crystal	space group	functional	CIELAB lightness	a*	CIELAB yellow-blue coordinate b*	C*ab
BaZnAs2	I4/mmm	r2SCAN+rVV10	55	1	-11	11